crystal & symmetry & case & theory & remark & result \\
\hline
InGa$_3$Se$_4$ & Cm & free-standing 2D crystal, number of layers: 1 & HISS & doubtful & electron affinity χ 3.70 eV \\
La$_6$CSb$_2$ & - & (111)-oriented film, ≈12-Å-thick layer with the outermost La substituted by Y, indices in the ordered crystal's lattice basis & rev-vdW-DF2 & - & E$_{vac}$ − E$_F$ 3.69 eV \\
Cd$_3$Hg$_2$Se$_5$ & Imm2 & - & DFT (r2SCAN) & - & theoretical energy gap 0.23 eV \\
ZnSiO$_3$ (zinc metasilicate) & Pnma & neutral missing Si atom (VSi), 40-atom supercell, elemental reference states & DFT (PBEsol) & doubtful: the cells may differ in a second way, such as a distortion that only some of them made, so their differences needn't come from the stated change & ΔE$_f$ 11.99 eV \\
Zr$_2$TiSnS$_8$ & P2/m & As incorporated on the S sublattice (AsS) (site 2 of 4), substituted fraction x = 1/16 & r2SCAN+D3(BJ) & - & energy of substitution 2.96 eV \\
NbNi2Zn3 & P4/mmm & Al substituting for Ni, 1 in 8 & DFT (PBEsol) & - & energy of substitution 0.21 eV \\
Lu$_2$Si$_2$O$_7$ (lutetium disilicate) & P2$_1$/c & (010) slab, 15.9-Å-thick slab & DFT (r2SCAN) & - & electron affinity χ 2.33 eV \\
CaRhN & P4$_2$/mmc & neutral C interstitial (C$_\text{i}$), 24-atom supercell, elemental reference states & DFT (LDA) & doubtful: it includes the strain energy of another functional's geometry & ΔE$_f$ 1.50 eV \\
Sr$_3$Sn$_4$Sb & I4/mcm & La incorporated on the Sr sublattice (LaSr) (11-fold site), substituted fraction x = 1/12 & AM05 & - & near-Fermi-level density of states (DOS, window half-width ≈ 0.4 eV) 0.449 states/eV per atom \\
AgAl & P21/m & neutral O interstitial, 32-atom cell, Ag-rich & MACE-MPA-0 (machine-learned potential) & - & ΔE$_f$ -3.40 eV \\
MnGa$_{12}$ & Im$\bar{3}$ & - & DFT (r2SCAN) & - & near-Fermi-level density of states (DOS, window half-width ≈ 0.4 eV) 0.378 states/eV per atom; spin polarization around the Fermi energy -10.30 %; max. atomic spin moment m$_s$ 3.451 μB \\
Nb3W5 & Im-3m & neutral W-on-Nb antisite, 32-atom cell, W-rich & optB88-vdW & doubtful: it includes the strain energy of another functional's geometry & ΔE$_f$ -0.22 eV \\
SbI$_3$Cl$_8$ & P$\bar{1}$ & Se incorporated on the I sublattice (SeI) (next to 2 I), 11.1% Se doping & HSE06@PBE & - & theoretical widest DOS gap near the Fermi level E$_F$ 0.831 eV; theoretical energy of the lowest unoccupied state relative to the highest occupied state 0.831 eV; net spin magnetisation per cell 1 μB; max. atomic spin moment m$_s$ 0.165 μB \\
FrCuO2 & Cmcm & (100) surface, 13.7 Å film & r2SCAN+D4 & - & electron affinity χ 2.71 eV \\
BeZn$_4$S$_5$(100) surface & I$\bar{4}$m2 & 7.4-Å-thick slab & DFT (PBEsol) & - & electron affinity χ 3.37 eV \\
Au$_2$Al(010) surface & Cmc2$_1$ & 8.8-Å-thick slab & DFT (PBEsol) & - & E$_{vac}$ − E$_F$ 4.72 eV \\